B4PAsSb2 [Amm2, #38] by GGA-PBEsol => volume per atom 15.1 Å3/atom
dimolybdenum phosphide [I4/mcm, #140] by SG4 => formation enthalpy -0.45 eV per atom